Calculated properties

## LaAu in #63, with the lattice vectors of LaNi
HSE06 results
calculated E$_g$: 0.0 eV

## Nb$_4$Mn in #87
HSE06 results
calculated E$_g$: 0.0 eV